With DFT-r2SCAN, we obtain for O_P-O_P in cubic indium phosphide (No. 216) (q = +2, C2v) (remark: the structure may be metastable in r2SCAN) a ⟨d(O–In)⟩ (other O of the defect pair, 3 neighbors, 64-site cell, 1 k-point) of 2.219 angstrom, a mean separation of one of the defect's two oxygen atoms from 3 neighbouring indium atoms in a cell of 64 lattice sites sampled at one k-point of 2.204 angstrom and a net spin magnetic moment of 0 Bohr magnetons.